Q: What does DD-r2SCAN give for a W_Cd center in cubic CdTe (in its lowest form at each charge) (remark: not checked against measurements)?
A: The one third of the trace of the isotropic elastic dipole tensor, Tr(P)/3, in the +2 charge state with the Fermi energy at the valence-band edge (positive if the defect expands the lattice) is 1.8 eV.

Task: estimate the r2SCAN+rVV10 result for a vacuum-separated ZrO2 (101) slab containing 6 cation planes and constructed from the tetragonal structure (space group P42/nmc) (indexed on a 3.6 × 3.6 × 5.2 Å cell, bare, doped with 2 Lu for Zr and 1 O vacancy per 45 Å² cell, dopants in the middle layers) (remark: not checked against measurements; the doped film is only metastable; the k-mesh can miss a band edge; 4f levels left out).
Answer: ionisation potential averaged over the two faces 7.14 eV, electron affinity E_vac − EC (avg. of both sides) 2.83 eV and theoretical energy gap (counting any surface states) 4.31 eV

Q: What does r2SCAN give for P on Ti's site in amorphous TiSi (mean over sites) (remark: not checked against measurements; a learned potential made the glass; some hops don't start from their lowest state; some hops differ from the host atom's; sites were chosen for an easy hop of the host's atom)?
A: The binding energy to a neighboring Ti vacancy (positive = attractive) is -0.39 eV.

Task: estimate the r2SCAN ΔSCF on r2SCAN+rVV10 geometries result for a surface O atom (bonded to 2 H and Al; donating an H bond to O; 0.1 Å below the adsorbate-free surface's top heavy atom) beside reacted HBr (split into Br (on Al) and H (on O)) on hydroxyl-covered α-Al2O3(0001) bearing 5.1 bridging and 5.1 terminal OH per nm² (coverage 0.73 per nm²) (remark: its lab check passed, but had no case like this; other products may be lower).
Answer: O 1s core-level binding energy (CLBE, from the surface's pre-adsorption vacuum level, aligned to one measured peak) 539.71 eV, O 1s binding energy shift relative to the substrate peak 3.19 eV, O 1s initial-state shift vs. the substrate line 2.04 eV and O 1s XPS shift due to final-state effects, measured from the substrate's own peak 1.15 eV

Q: What does optB88-vdW on rev-vdW-DF2 geometries give for an ordered monolayer of the thiol C8H18S (R-SH → RS* + ½ H2, R = octyl) on bare Re(0001) (3.81 molecules per nm², 1 per cell) (remark: this kind of calculation missed its lab check; such changes were mostly too negative; noisy by about 0.05 eV)?
A: The coating-induced work function change is -1.61 eV.

Q: What does r2SCAN+rVV10 with HSE06 band edges give for a Cu_i center in orthorhombic Sb2Se3 (Pnma, No. 62) (remark: a lower state may be missing)?
A: The zero-phonon energy for electron capture at a centre of charge +3 is 1.05 eV, the relaxation energy for electron capture in charge state +3 is 0.83 eV and the classical barrier for nonradiative electron capture in the +3 charge state is 0.01 eV.

Q: What does harmonic transition-state theory on r2SCAN+rVV10//rev-vdW-DF2 give for the reaction SiH2Cl* → SiHCl* + H* on Si/Ti-terminated C54-TiSi2(131) (axes a < b < c) (remark: the same calculation in rev-vdW-DF2 missed its lab check on barriers)?
A: The log10 k_fwd (s⁻¹) at 200 °C is 9.8, the log10 k_fwd (s⁻¹) at 300 °C is 10.4, the log10 k_fwd (s⁻¹) at 400 °C is 10.9 and the log10 of the reverse rate constant in s⁻¹ at 300 °C, per site at unit coverages is 7.7.

Task: estimate the HSE06 ΔSCF on r2SCAN geometries result for an O atom (neighbours Ga at 1.85 Å (which has 4 O), Zn at 2.04 Å (4 O), In at 2.11 Å (5 O), Zn at 2.26 Å (4 O); 3.52 Å from the defect) at an O vacancy (charge +2; the missing O was bonded to 1 In, 1 Ga and 1 Zn; nearest metals Ga at 1.8 Å, Zn at 2.1 Å, In at 2.4 Å, Zn at 3.3 Å and In at 3.4 Å) in amorphous In-Ga-Zn oxide (In:Ga:Zn = 5:1:3) (remark: not checked against measurements; a learned potential made the glass; without the cell's charged background, about 0.2 eV higher per unit of positive charge).
Answer: O 1s core-level shift (CLS) from the mean O binding energy in the pristine film 0.46 eV

Task: estimate the RPBE on rescaled PBEsol geometries result for the solute element Co at the (111)-oriented free surface of Pt (Fm-3m, No. 225) (unreconstructed, with the B step (close-packed, with a triangular microfacet), on the vicinal (332) surface with terraces 12.8 Å wide, one Co per 8.3 Å of step, relative to Co in place of a top-layer Pt atom in the terrace's middle) (remark: not checked against measurements).
Answer: relative energy of the solute on a step-edge Pt lattice site 0.00 eV, site energy for substitution of a top-layer Pt atom at the foot of the step -0.01 eV, energy of the adatom site at the step, with the extra Pt atom at its bulk chemical potential 0.45 eV and energy of the terrace adatom site, with the extra Pt atom at its bulk chemical potential 0.92 eV

Q: What does HSE06 on r2SCAN geometries give for an O atom (neighbours Zn at 1.83 Å (which has 2 O), Zn at 1.91 Å (4 O), Zn at 1.96 Å (4 O); 3.29 Å from the defect) at an O vacancy holding one H (charge 0; as H on metal; the missing O was bonded to 2 Ga and 2 Zn; nearest metals Zn at 2.0 Å, Zn at 2.1 Å, Ga at 2.1 Å, Ga at 2.3 Å and Zn at 3.1 Å) in non-crystalline In–Ga–Zn oxide with [In]:[Ga]:[Zn] = 1:3:6 (remark: not checked against measurements; a learned potential made the glass; this form is never the stable one in HSE06)?
A: The A_iso(¹⁷O) is -23.2 MHz, the ¹⁷O hyperfine coupling Axx (smallest-magnitude principal value) is -12.5 MHz, the principal ¹⁷O HFCC (middle in magnitude) is -12.9 MHz and the largest-magnitude principal value of the ¹⁷O hyperfine tensor is -44.3 MHz.

Q: What does PBE0-D3(BJ)/SMD//B3LYP-D4 give for the Si–O bond-breaking reaction in the etching of SiGe oxide by aqueous H3PO4 with H3O⁺, modeled by the Si(OH)3-OGe(OH)3 cluster (3 further explicit waters, etchant at 1 mol/L, its parts already together, a second alternative to the lowest path found, associative path) (remark: this method missed its lab check)?
A: The overall free-energy barrier ΔG‡ (25 °C, largest climb from the reactants or any earlier minimum) is 58.6 kJ mol⁻¹.

Task: estimate the r2SCAN molecular dynamics result for the recoil ejection of Cl from the surface of originally bare monoclinic ZrO2(-111) on which O has been replaced by 2 Cl at 0.8 per nm² (kick along the outward normal to the Cl atom, which has 2 Cl-Zr bonds to the surface and lies 0.16 Å below the highest atom, 1.33 nm² cell at 0 K, one trajectory after a recoil of 6.208 eV).
Answer: magnetisation integrated within the Cl's atomic spheres at t = 85.04 fs 0.00 μ_B

Q: What does r2SCAN+rVV10 give for the etch step (*Ge)GeHF2 + HF(g) + H2O(g) → *GeH + GeHF3(g) + H2O(g) (HF breaking the last Ge-Ge back bond, with H2O as the proton's relay) on Ge(111) with a monolayer of H (one on each outermost Ge atom) (1.25 nm² cell) (remark: its k-points omit Γ, so the gap may be too wide)?
A: The energy of the highest occupied state of the initial slab, referenced to vacuum is -5.08 eV, the slab LUMO energy vs. vacuum before the reaction step is -3.60 eV and the position of the slab's highest occupied electronic level after the step and loss of any gaseous product (vacuum level set to zero) is -4.69 eV.

Task: estimate the r2SCAN result for an In atom (bonded to 6 O; 3.24 Å from the defect) at an O vacancy with one H 3.3 Å away (charge -1; as H on metal; the missing O was bonded to 2 In and 2 Zn; the metals nearest to the vacant site are In at 1.6 Å, Zn at 1.8 Å, Zn at 2.0 Å, Zn at 2.3 Å and Zn at 3.6 Å) in non-crystalline In–Ga–Zn oxide with [In]:[Ga]:[Zn] = 5:1:6 (remark: such values missed their lab check, which had only other elements; a learned potential made the glass; it may ionize in a larger cell; metals trap two of the electrons, and in HSE06 such forms are almost never as stable as charge +1).
Answer: ¹¹⁵In NQCC (C_Q) -129 MHz and quadrupole asymmetry parameter η 0.44

Task: estimate the PBE0-D3(BJ)//ωB97X-D3(BJ) result for the gas-phase dissociative electron attachment e⁻ + SbCl2(NEt2) → SbCl(NEt2)⁻ + Cl (remark: not checked against measurements).
Answer: 0 K thermochemical limit for the reaction 2.02 eV

Q: What does HSE06 at r2SCAN's lattice give for the (Zn_Sn + N_O) complex in cassiterite (SnO2) (charge +3, C1 symmetry)?
A: The mean N–O distance (defect N to 2 O neighbours) is 1.250 angstrom.

Task: estimate the PBEsol result for migration of the Pd interstitial in C-type Y2O3 (path: the lowest for long-range travel, charge 0) (remark: not checked against measurements).
Answer: E_mig 0.58 eV

Task: estimate the PBEsol result for the amorphous phase of Mo45N30O25 (melt-quenched) (remark: a learned potential made the glass).
Answer: density of states at the Fermi level 0.42 states/(eV atom)

Task: estimate the RPBE//rev-vdW-DF2 result for Al(N(CH3)2)2(EtCp) adsorbed on Al-terminated Ni2Al3(10-11) (remark: the same calculation in rev-vdW-DF2 missed its lab check; an adsorbate's ring lies on the surface, and has nearly left its metal).
Answer: Ead (negative = bound) -1.21 eV and E_f (vs. Al(s), CH4(g), NH3(g), H2(g)) 11.27 eV

Q: What does r2SCAN+rVV10 give for interstitial O near the interface of amorphous HfO2 on monolayer WS2 (0.1 Å into the monolayer WS2 from interface 1, bonded to 1 S at charge 0, bonded to 1 H + 1 Hf at charge -2) (remark: one site in one model; a metastable level in HSE06; the defect moves or rebonds away from this site; the same calculation in HSE06 missed its lab check)?
A: The trap level Et(-1/-2) measured from EV of the WS2 monolayer is 0.00 eV.

Q: What does r2SCAN-D4//ωB97X-D3(BJ) give for a ligand-transfer intermediate in the gas-phase reaction RuOF4 + Al(CH3)2Cl → RuOClF3 + Al(CH3)2F (singlet, with both the old and the new bonds) (remark: not checked against measurements)?
A: The relative enthalpy ΔH at 298 K (isolated reactants taken as zero) is -120.8 kJ mol⁻¹.

Task: estimate the ωB97M-V/SMD//B3LYP-D4 result for Si-O scission by F⁻ (aqueous, HSQ cluster model SiH2(OSiH3)-OSiH3) (3 further explicit waters, etchant at 1 mol/L, associative path) (remark: this method missed its lab check).
Answer: electronic energy ΔE of the prereaction complex referenced to the free reactants -40.6 kJ mol⁻¹, Eel(adduct intermediate) − Eel(separated reactants) -55.4 kJ mol⁻¹ and E_elec(PC) rel. to isolated reactants -43.8 kJ mol⁻¹

Q: What does RPBE give for Ru at the Rh(111)/TiN(001) coincidence interface (one solute atom per 1.00 nm², matched at 16:11 surface cells, rotated by 4.3°, TiN strained by 2.4% and -0.8%) (remark: the same calculation in r2SCAN missed its lab check; an idealized interface, with no sites tried inside the TiN)?
A: The change in Griffith work of interfacial separation per solute atom (Rice-Wang, negative if embrittling), solute on the TiN fracture surface is 2.83 eV.

Q: What does r2SCAN give for an O atom (bonded to 1 Ga and 2 Zn; 2.72 Å from the defect) at an O vacancy holding one H (charge -1; as H on metal; the missing O was bonded to 2 Ga and 1 Zn; nearest metals Ga at 1.8 Å, Ga at 1.8 Å, Zn at 2.4 Å, Zn at 3.0 Å and Zn at 3.3 Å) in amorphous gallium-zinc oxide (1:1 Ga:Zn) (remark: such values missed their lab check; a learned potential made the glass; metals trap two of the electrons)?
A: The ¹⁷O quadrupole coupling constant (C_Q) is 5.28 MHz and the quadrupole asymmetry parameter η is 0.39.